Simulation summary

1. cubic Mg<sub>2</sub>C in Fm-3m, carbon-site selenium (SeC), on 1 of 16 sublattice sites: r²SCAN+rVV10 (remark: doubtful: the moment doesn't fit the electron count, so bands are partly filled on this k-mesh) M<sub>tot</sub> per cell 0.876 μ_B, max. atomic spin moment m<sub>s</sub> 0.007 μ_B
2. CdInGaO4 in Cm, N substituting for O (next to 2 Cd, 1 Ga and 1 In), 1 in 16: LDA M<sub>tot</sub> per cell 1.025 μ_B, max. atomic spin moment m<sub>s</sub> 0.579 μ_B